Computed values

When the reaction CCTBA → Co2(CO)5(C6H10)* + CO (CCTBA = dicobalt hexacarbonyl tert-butylacetylene) on methylated a-SiO$_2$ slab modeling SiOCH, bearing 2.8 Si-CH$_3$ groups and 1.4 OH groups per nm² (surface cell area 1.45 nm², p = 10 Pa) is calculated with transition-state theory on HSE06-D3(BJ)//r²SCAN+rVV10 (remark: r2SCAN+rVV10 missed its lab check on sticking probabilities; from a constrained structure, not a true saddle; its electronic state is in doubt; one patch of a glass that a learned potential made; the slab may have a lower form; with estimated vibrations), the log10 of the net rate per site in s⁻¹, ignoring competing reactions (150 °C) is -10.8, the log10 of the net rate per site in s⁻¹, ignoring competing reactions (250 °C) is -9.4, the log10 of the net rate per site in s⁻¹, ignoring competing reactions (350 °C) is -8.4 and the log10 of the net rate per site in s⁻¹, ignoring competing reactions (450 °C) is -7.6.
When the reaction Mo(cht)(CO)3 → C10H7MoO3* + H* (by C-H scission, on the surface's metal atoms; Mo(cht)(CO)3 = tricarbonyl(cycloheptatriene)molybdenum) at a full inhibitor layer of trimethoxy(propyl)silane (bound by Si(nPr)(OMe)3 → SiC5H13O2* + CH3O*; 1.7 per nm²), less one molecule per cell, on TiN (100), bare (surface cell area 1.78 nm², p = 10 Pa) is calculated with transition-state theory on optB88-vdW//r²SCAN+rVV10 (remark: not checked against measurements; assumes that the H is carried off; from a constrained structure, not a true saddle; its electronic state is in doubt; with estimated vibrations), the log10 of the net rate per site in s⁻¹, ignoring competing reactions (150 °C) is -7.5, the log10 of the net rate per site in s⁻¹, ignoring competing reactions (250 °C) is -3.6 and the log10 of the net rate per site in s⁻¹, ignoring competing reactions (350 °C) is -2.2.
When the reaction [C4H9S]* + MoO2Cl2 → Cl* + [C4H9S]MoO2Cl at a full inhibitor layer of butanethiol (bound by BuSH → C4H9S* + ½ H2; 5.0 per nm²) on Mo(110), with half a layer of O in threefold hollows (2×1) (1.82 nm² cell, gas at 10 Pa) is calculated with transition-state theory on r²SCAN+rVV10 (remark: not checked against measurements; from a constrained structure, not a true saddle; the separated products may be too high; the top may be a constrained point on the way into the layer; with estimated vibrations), the log10 of the net rate per site in s⁻¹, ignoring competing reactions (250 °C) is -7.8, the log10 of the net rate per site in s⁻¹, ignoring competing reactions (400 °C) is -6.2 and the log10 of the net rate per site in s⁻¹, ignoring competing reactions (550 °C) is -5.1.
When the reaction HfCp2Me2 → Hf(C5H5)2Me* + Me* (HfCp2Me2 = bis(cyclopentadienyl)dimethylhafnium) at a full inhibitor layer of butanethiol (bound by BuSH → C4H9S* + ½ H2; 6.1 per nm²) on bare W(110) surface (surface cell area 1.48 nm², p = 10 Pa) is calculated with transition-state theory on rev-vdW-DF2//r²SCAN+rVV10 (remark: not checked against measurements; a surface atom is drawn up, over an unknown barrier; from a constrained structure, not a true saddle; the final products' energy is unknown; with estimated vibrations), the log10 of the net rate per site in s⁻¹, ignoring competing reactions (150 °C) is -98.6, the log10 of the net rate per site in s⁻¹, ignoring competing reactions (250 °C) is -80.5 and the log10 of the net rate per site in s⁻¹, ignoring competing reactions (350 °C) is -68.2.
We ran transition-state theory on HSE06-D3(BJ)//r²SCAN+rVV10 on the reaction [C6H5N]H* + HfCl4 → [C6H5N]HfCl3* + HCl at a full inhibitor layer of aniline (bound by aniline → C6H6N* + H*; 1.7 per nm²), less one molecule per cell, on pristine amorphous HfO$_2$ (surface cell area 1.19 nm², p = 10 Pa) (remark: not checked against measurements; from a constrained structure, not a true saddle; one patch of a glass that a learned potential made; the reference layer relaxed to a lower form; the true top may be higher; with estimated vibrations) and found that its log10 of the net rate per site in s⁻¹, ignoring competing reactions (150 °C) is -10.1, its log10 of the net rate per site in s⁻¹, ignoring competing reactions (250 °C) is -5.7 and its log10 of the net rate per site in s⁻¹, ignoring competing reactions (350 °C) is -2.7.
When the reaction Ru(dmbd)(CO)3 → Ru(dmbd)(CO)2* + CO (Ru(dmbd)(CO)3 = tricarbonyl(2,3-dimethylbutadiene)ruthenium) on a-Si$_3$N$_4$ surface at coverages of 4.3 nm⁻² for F and 4.3 nm⁻² for NH (surface cell area 1.16 nm², p = 10 Pa) is calculated with transition-state theory on HSE06-D3(BJ)//r²SCAN+rVV10 (remark: r2SCAN+rVV10 missed its lab check on sticking probabilities; a higher saddle may lie on the way; an unconfirmed saddle; an upper limit; its edge-sharing tetrahedra may be unusually reactive; one patch of a glass that a learned potential made; the slab has a lower form), the log10 of the net rate per site in s⁻¹, ignoring competing reactions (150 °C) is -11.8, the log10 of the net rate per site in s⁻¹, ignoring competing reactions (250 °C) is -9.6, the log10 of the net rate per site in s⁻¹, ignoring competing reactions (350 °C) is -8.2 and the log10 of the net rate per site in s⁻¹, ignoring competing reactions (450 °C) is -7.1.
We ran transition-state theory on rev-vdW-DF2//r²SCAN+rVV10 on the reaction Ru(EtCp)2 → C14H17Ru* + H* (by C-H scission; Ru(EtCp)2 = bis(ethylcyclopentadienyl)ruthenium) at a full inhibitor layer of butylsilane (bound by SiH3(nBu) → SiC4H10* + H2; 6.3 per nm²), less one molecule per cell, on bare Ru(0001) surface (surface cell area 1.57 nm², p = 10 Pa) (remark: not checked against measurements; from a constrained structure, not a true saddle; the final products' energy is unknown; the reference layer relaxed to a lower form; with estimated vibrations) and found that its log10 of the net rate per site in s⁻¹, ignoring competing reactions (150 °C) is -51.3, its log10 of the net rate per site in s⁻¹, ignoring competing reactions (250 °C) is -41.8 and its log10 of the net rate per site in s⁻¹, ignoring competing reactions (350 °C) is -35.3.
When the reaction Ru(cymene)(chd·H)* + H2 → Ru(chd·H)(H2)* + cymene (with the co-reactant's H-H bond parted) on amorphous TiO2 with 4.1 OH per nm², carrying the product of O-H* + Ru(cymene)(chd) → O-Ru(cymene)(chd·H)* (1.46 nm² cell, gas at 10 Pa) is calculated with transition-state theory on r²SCAN+rVV10 (remark: not checked against measurements; a lower path may exist; an approximate top, which may be no true saddle; one patch of a glass that a learned potential made; with estimated vibrations), the log10 of the net rate per site in s⁻¹, ignoring competing reactions (150 °C) is -16.3, the log10 of the net rate per site in s⁻¹, ignoring competing reactions (250 °C) is -12.6, the log10 of the net rate per site in s⁻¹, ignoring competing reactions (350 °C) is -10.0 and the log10 of the net rate per site in s⁻¹, ignoring competing reactions (450 °C) is -8.1.
We ran transition-state theory on r²SCAN+rVV10 on the reaction [C5H7O2]* + MoCl5 → Cl* + [C5H7O2]MoCl4* at a full inhibitor layer of acetylacetone (enol) (bound by Hacac + OH* → C5H7O2* + H2O; 3.6 per nm²), less one molecule per cell, on amorphous Al$_2$O$_3$ surface with an OH density of 7.2 nm⁻² (surface cell area 1.11 nm², p = 10 Pa) (remark: not checked against measurements; an unconfirmed saddle; one patch of a glass that a learned potential made; the product can fall back, so it assumes a further step that takes 1 s; the slab has a lower form; with estimated vibrations) and found that its log10 of the net rate per site in s⁻¹, ignoring competing reactions (250 °C) is -13.5, its log10 of the net rate per site in s⁻¹, ignoring competing reactions (400 °C) is -13.6 and its log10 of the net rate per site in s⁻¹, ignoring competing reactions (550 °C) is -13.6.
When the reaction Ge-H* + MoO2Cl2 → Ge-Cl* + MoHO2Cl on H-terminated Si$_{0.5}$Ge$_{0.5}$(100)-(2×1) (one H per dimer atom) (surface cell area 1.22 nm², p = 10 Pa) is calculated with transition-state theory on r²SCAN+rVV10 (remark: this method missed its lab check on sticking probabilities; one random arrangement of the alloy), the log10 of the net rate per site in s⁻¹, ignoring competing reactions (150 °C) is -6.5, the log10 of the net rate per site in s⁻¹, ignoring competing reactions (250 °C) is -5.3, the log10 of the net rate per site in s⁻¹, ignoring competing reactions (350 °C) is -4.5 and the log10 of the net rate per site in s⁻¹, ignoring competing reactions (450 °C) is -3.9.
We ran transition-state theory on r²SCAN+rVV10 on the reaction O-[C5H13O2Si]* + MoCl5 → O-MoCl4* + [C5H13O2Si]Cl at a full inhibitor layer of trimethoxy(propyl)silane (bound by Si(nPr)(OMe)3 + H* → SiC5H13O2* + CH4O; 1.6 per nm²), less one molecule per cell, on amorphous Ta2O5 with 4.7 OH per nm² (1.27 nm² cell, gas at 10 Pa) (remark: not checked against measurements; a higher saddle may lie on the way; from a constrained structure, not a true saddle; one patch of a glass that a learned potential made; other bonds change too; the slab has a lower form; with estimated vibrations) and found that its log10 of the net rate per site in s⁻¹, ignoring competing reactions (250 °C) is -15.9, its log10 of the net rate per site in s⁻¹, ignoring competing reactions (400 °C) is -12.3 and its log10 of the net rate per site in s⁻¹, ignoring competing reactions (550 °C) is -10.2.
We ran transition-state theory on HSE06-D3(BJ)//r²SCAN+rVV10 on the reaction MoO2Cl* + H2 → MoHO2* + HCl on wurtzite CoO(0001) with 5.7 bridging OH per nm² (a model of cobalt's native oxide), carrying the product of MoO2Cl2 → MoO2Cl* + Cl* (surface cell area 1.40 nm², p = 10 Pa) (remark: not checked against measurements) and found that its log10 of the net rate per site in s⁻¹, ignoring competing reactions (150 °C) is -11.9, its log10 of the net rate per site in s⁻¹, ignoring competing reactions (250 °C) is -9.2, its log10 of the net rate per site in s⁻¹, ignoring competing reactions (350 °C) is -7.3 and its log10 of the net rate per site in s⁻¹, ignoring competing reactions (450 °C) is -6.0.
We ran transition-state theory on r²SCAN+rVV10 on the reaction [C4H9S]* + Ru(EtCp)2 → EtCp* + [C4H9S]Ru(EtCp) (Ru(EtCp)2 = bis(ethylcyclopentadienyl)ruthenium) at a full inhibitor layer of butanethiol (bound by BuSH → C4H9S* + ½ H2; 5.9 per nm²) on bare Cu(100) surface (surface cell area 1.01 nm², p = 10 Pa) (remark: not checked against measurements; a surface atom is drawn up, over an unknown barrier; an inhibitor lifts off the surface, over an unknown barrier; crowded by its periodic images; from a constrained structure, not a true saddle; the final products' energy is unknown; with estimated vibrations) and found that its log10 of the net rate per site in s⁻¹, ignoring competing reactions (150 °C) is -56.1, its log10 of the net rate per site in s⁻¹, ignoring competing reactions (250 °C) is -45.5 and its log10 of the net rate per site in s⁻¹, ignoring competing reactions (350 °C) is -38.3.
We ran transition-state theory on optB88-vdW//r²SCAN+rVV10 on the reaction C5H13O3Si* + H2 → C5H14O3Si + H* at a full inhibitor layer of trimethoxy(propyl)silane (bound by Si(nPr)(OMe)3 + H* → SiC5H13O2* + CH4O; 2.0 per nm²) on model native oxide of W: a-WO$_3$, 4.1 OH nm⁻² (surface cell area 1.46 nm², p = 10 Pa) (remark: r2SCAN+rVV10 missed its lab check on layers' densities and losses; one patch of a glass that a learned potential made; the adsorbed and transition states count from slightly different forms of the surface; the reference surface relaxed to a lower form) and found that its log10 of the net rate per site in s⁻¹, ignoring competing reactions (150 °C) is -22.3, its log10 of the net rate per site in s⁻¹, ignoring competing reactions (250 °C) is -17.6, its log10 of the net rate per site in s⁻¹, ignoring competing reactions (350 °C) is -14.4 and its log10 of the net rate per site in s⁻¹, ignoring competing reactions (450 °C) is -12.1.
We ran transition-state theory on r²SCAN+rVV10 on the reaction O-H* + MoO2Cl2 → O-MoOCl2(OH)* on hydroxylated rutile SnO$_2$ (110) slab with 4.7 terminal OH/nm² and 4.7 bridging OH/nm² (surface cell area 1.29 nm², p = 10 Pa) (remark: this method missed its lab check on sticking probabilities; a lower path may exist; other bonds change too; sensitive to the slab's thickness; the product can fall back, so it assumes a further step that takes 1 s; the product is barely a minimum; with estimated vibrations) and found that its log10 of the net rate per site in s⁻¹, ignoring competing reactions (150 °C) is -3.2, its log10 of the net rate per site in s⁻¹, ignoring competing reactions (250 °C) is -5.2, its log10 of the net rate per site in s⁻¹, ignoring competing reactions (350 °C) is -6.5 and its log10 of the net rate per site in s⁻¹, ignoring competing reactions (450 °C) is -7.4.
When the reaction Ru(EtCp)* + H2 → RuH(EtCp)* + H* (with that H on an atom that held the fragment) on amorphous MoO3 with 4.1 OH per nm² (a model of molybdenum's native oxide), carrying the product of O-H* + Ru(EtCp)2 → O-Ru(EtCp)* + EtCpH (1.46 nm² cell, gas at 10 Pa) is calculated with transition-state theory on r²SCAN+rVV10 (remark: not checked against measurements; from a constrained structure, not a true saddle; its electronic state is in doubt; one patch of a glass that a learned potential made; the product can fall back, so it assumes a further step that takes 1 s; the reference surface relaxed to a lower form; with estimated vibrations), the log10 of the net rate per site in s⁻¹, ignoring competing reactions (150 °C) is -8.7, the log10 of the net rate per site in s⁻¹, ignoring competing reactions (250 °C) is -9.0, the log10 of the net rate per site in s⁻¹, ignoring competing reactions (350 °C) is -9.2 and the log10 of the net rate per site in s⁻¹, ignoring competing reactions (450 °C) is -9.4.
When the reaction MoCl5 → MoCl4* + Cl* at a full inhibitor layer of butanethiol (bound by BuSH → C4H9S* + H*; 3.6 per nm²) on bare CoSi2(111), ending in a Si-Co-Si trilayer (1.10 nm² cell, gas at 10 Pa) is calculated with transition-state theory on optB88-vdW//r²SCAN+rVV10 (remark: not checked against measurements; a product has no bond to the surface, and might desorb; each molecule is taken to wait as the bound ion; from a constrained structure, not a true saddle; the adsorbed precursor is ionized, so this holds only at about one per cell; the product can fall back, so it assumes a further step that takes 1 s; with estimated vibrations), the log10 of the net rate per site in s⁻¹, ignoring competing reactions (250 °C) is -3.1, the log10 of the net rate per site in s⁻¹, ignoring competing reactions (400 °C) is -3.1 and the log10 of the net rate per site in s⁻¹, ignoring competing reactions (550 °C) is -4.9.
When the reaction MoO2Cl2 → MoO2Cl* + Cl* at a full inhibitor layer of bis(dimethylamino)dimethylsilane (bound by SiMe2(NMe2)2 → SiC4H12N* + C2H6N*; 1.3 per nm²), less one molecule per cell, on bare TiSi$_2$(001) in the C54 phase (surface cell area 1.57 nm², p = 10 Pa) is calculated with transition-state theory on r²SCAN+rVV10 (remark: not checked against measurements; an upper limit; other bonds change too; the slab has a lower form; with estimated vibrations), the log10 of the net rate per site in s⁻¹, ignoring competing reactions (250 °C) is 4.2, the log10 of the net rate per site in s⁻¹, ignoring competing reactions (400 °C) is 4.2 and the log10 of the net rate per site in s⁻¹, ignoring competing reactions (550 °C) is 4.1.
We ran transition-state theory on optB88-vdW//r²SCAN+rVV10 on the reaction C2H3O2* → CH3* + CO2 at a full inhibitor layer of acetic acid (bound by AcOH + OH* → C2H3O2* + H2O; 3.8 per nm²) on disordered RuO2 layer on Ru(0001), with 3.8 OH per nm² (a model of ruthenium's native oxide) (1.57 nm² cell) (remark: r2SCAN+rVV10 missed its lab check on layers' densities and losses; a higher saddle may lie on the way; a structure isn't fully relaxed; faster ways of decomposing weren't searched; its electronic state is in doubt; one patch of a glass that a learned potential made; the loss may only thin the layer) and found that its log10 of the net rate per site in s⁻¹, ignoring competing reactions (150 °C) is -8.7, its log10 of the net rate per site in s⁻¹, ignoring competing reactions (250 °C) is -4.5, its log10 of the net rate per site in s⁻¹, ignoring competing reactions (350 °C) is -1.6 and its log10 of the net rate per site in s⁻¹, ignoring competing reactions (450 °C) is 0.6.